Task: estimate the sX-LDA result for tetragonal MgZrZn2 (space group P4/mmm).
Answer: density of states within about 0.2 eV of the Fermi level 0.427 states/eV per atom and mean Fermi velocity 6.624 10⁵ m/s

Q: What does LDA give for MgTiCuZn (space group F-43m)?
A: The density of states within about 0.2 eV of the Fermi level is 0.534 states/eV per atom and the mean Fermi velocity is 4.200 10⁵ m/s.